DFT results

## BaIn2Ir4Sn4 (space group I-42m, #121)
optPBE-vdW results
remark: doubtful: it includes the strain energy of another functional's geometry
energy of formation: -0.38 eV per atom

## Ir5Rh4 (space group I4/mmm), (100) surface, 16.1 Å film
DFT (PBEsol) results
surface energy: 3.00 J/m²

## Y3BiO4Se2 (space group Amm2)
SevenNet-l3i5 (machine-learned potential) results
bulk modulus: 79 GPa

## Zr2TiGa2 (space group P4/mbm, #127)
DFT (PBEsol) results
energy of formation: -0.55 eV per atom

## Na2Li2ZrO4 (space group C2/m)
hybrid DFT (HSE06) results
computed widest gap near the Fermi level: 5.092 eV
computed gap between filled and empty levels: 5.092 eV

## SrTl3(1 1 1) surface (space group Pm-3m, #221), 16.9 Å thin film
DFT-LDA results
remark: doubtful: the cells may differ in a second way, such as a distortion that only some of them made, so their differences needn't come from the stated change
work function: 3.42 eV

## ZrTiSi4 (space group Pmma), (100) surface, 3.6 Å film
r2SCAN+D3(BJ) results
work function: 4.29 eV

## Cr(3 1 1) surface (space group Im-3m, #229), 3.8 Å thin film
DFT (PBEsol) results
remark: doubtful
work function: 4.08 eV
lab value: Cr (Im-3m): work function 4.4 eV (polycrystal, preferred literature value)